Computed values

Ti on Hf's site next to interstitial N in monoclinic HfO2 (P21/c) (charge 0, spin 1/2, about C1 symmetry, nucleus: Hf with 6 O at 2.03 to 2.25 Å and 1 N at 2.24 Å, 2.24 Å from the atom with the most spin) was studied in DD-PBE0 on HSE06 geometries (remark: this charge is never the stable one), where its net spin within the atom's Voronoi cell equals 0.006 electrons.